AMSET without the carriers' screening of phonons (r2SCAN's bands fitted to HSE06's, with spin-orbit coupling) gives cubic Li1 Mo1 O2 (#216) an n-type carrier mobility at 900 K computed with AMSET of 1 cm²/Vs, an AMSET-calculated power factor (PF) at 900 K, maximised over electron concentration of 6.4 μW/(cm K²), a thermoelectric power from AMSET for 10¹⁹ electrons/cm³ at 900 K of -668 μV/K, a ZT at optimal n-type doping (T = 900 K, assumed κ_L) of 0.54, an electron mobility μ_e at 900 K along the second-highest-mobility axis (AMSET) of 1 cm²/Vs and an inverse electron lifetime due to polar phonons in the impurity-free crystal at 900 K of 300.1 per ps.